Calculated properties

Task: estimate the HSE12s result for the (010) surface of orthorhombic BeSiN2 in Pna21, No. 33 (11.5 Å thick layer).
Answer: EA 2.4 eV

Q: What does DFT (PBEsol) give for the (11-20) surface of RuPbTeO6 in P312, No. 149 (7.9 Å thick layer)?
A: The EA is 5.6 eV.

Q: What does HSE06 hybrid DFT give for the (110) surface of ZrCuTlSe3 in Cmcm, No. 63 (3.7 Å thick layer)?
A: The EA is 3.9 eV.

Task: estimate the DFT (PBEsol) result for the (11-20) surface of Na2LiCoH6 in P-3m1 (10.0 Å film).
Answer: EA 2.8 eV

Task: estimate the PBEsol+D3 result for the (11-20) surface of BeHgMgS3 in P3m1, No. 156 (7.7 Å thick layer).
Answer: EA 3.9 eV

Task: estimate the r2SCAN+rVV10 result for the (100) surface of NiCuSrF6 in C2, No. 5 (10.8 Å thick layer).
Answer: EA 5.4 eV

Task: estimate the r2SCAN meta-GGA result for the (11-20) surface of Al2Ga2N3P in R3m, No. 160 (6.5 Å thick layer).
Answer: EA 3.6 eV

Task: estimate the r2SCAN+D3(BJ) result for a 2D form of ScLuS2Br2 (remark: doubtful).
Answer: EA 4.4 eV

Q: What does DFT (PBEsol) give for the (010) surface of AgH3NBr in P21/m (11.8 Å film)?
A: The EA is 2.8 eV.

Task: estimate the SOGGA result for the (11-20) surface of SnLiRbF6 in P312, No. 149 (10.8 Å thick layer).
Answer: EA 4.2 eV

Task: estimate the DFT-LDA result for the (001) surface of Na2HgF4 in C2/m (15.3 Å film).
Answer: EA 4.4 eV

Q: What does SOGGA give for the (001) surface of Pb2HgBr4 in C2/m, No. 12 (7.2 Å thick layer)?
A: The EA is 4.6 eV.

Q: What does mBEEF give for a 2D form of Re2SSeTe2 in P-1, No. 2 (layer count 2)?
A: The EA is 4.2 eV.

Task: estimate the r2SCAN meta-GGA result for the (11-20) surface of Sc2CS in P63/mmc, No. 194 (3.4 Å thick layer).
Answer: EA 2.7 eV

Task: estimate the r2SCAN meta-GGA result for the (010) surface of SnCd2O4 in C2/m, No. 12 (8.2 Å thick layer).
Answer: EA 4.8 eV

Q: What does HSE06 hybrid DFT give for a 2D form of HgI2?
A: The EA is 4.2 eV.

Task: estimate the N12-SX result for the (110) surface of Sr2PtH6 in Cmce (5.1 Å film).
Answer: EA 1.4 eV

Task: estimate the TASK result for the (110) surface of RbPS3 in Immm (16.1 Å film).
Answer: EA 2.6 eV

Q: What does DFT-LDA give for the (010) surface of Sc4N2Se3 in C2/m, No. 12 (7.3 Å thick layer)?
A: The EA is 3.8 eV.

Task: estimate the DFT-LDA result for the (11-20) surface of Li2Ba2SbBi in P-6m2, No. 187 (9.8 Å thick layer).
Answer: EA 2.8 eV

Q: What does HSE06 hybrid DFT give for the (11-20) surface of Mn2PbO6 in P-31m, No. 162 (4.9 Å thick layer) (remark: not the ground state)?
A: The EA is 5.8 eV.

Task: estimate the DFT-LDA result for the (010) surface of α-IrLi2O3 in C2/m, No. 12 (8.4 Å thick layer).
Answer: EA 5.2 eV

Q: What does HSE06 hybrid DFT give for a 2D form of Ga2S3?
A: The EA is 4.4 eV.

Q: What does r2SCAN meta-GGA give for the (11-20) surface of Pb5Se2Te3 in R-3m, No. 166 (6.7 Å thick layer)?
A: The EA is 4.2 eV.

Task: estimate the optPBE-vdW result for the (100) surface of VCs2OF5 in I4mm, No. 107 (6.2 Å thick layer).
Answer: EA 4.7 eV

Q: What does MS0 give for the (10-11) surface of Y2Se3 in R-3c, No. 167 (5.9 Å thick layer)?
A: The EA is 3.5 eV.

Task: estimate the HSEsol result for the (100) surface of Zn2CdSeTe2 in I-4m2, No. 119 (8.6 Å thick layer).
Answer: EA 3.7 eV

Task: estimate the HSE06 hybrid DFT result for the (11-20) surface of InSbSnS in R3m, No. 160 (4.8 Å thick layer).
Answer: EA 3.7 eV

Q: What does DFT (PBEsol) give for the (010) surface of ZnMgO2 in Pmc21, No. 26 (11.2 Å thick layer)?
A: The EA is 3.5 eV.

Task: estimate the HSE06 hybrid DFT result for a 2D form of CrSeI in P21/m, No. 11 (layer count 2).
Answer: EA 4.3 eV

Task: estimate the HSE06 hybrid DFT result for the (100) surface of SnMgNa2Se4 in I-4, No. 82 (13.8 Å thick layer).
Answer: EA 3.8 eV

Task: estimate the r2SCAN meta-GGA result for the (100) surface of Zn5S3Se2 in Imm2, No. 44 (7.7 Å thick layer).
Answer: EA 3.4 eV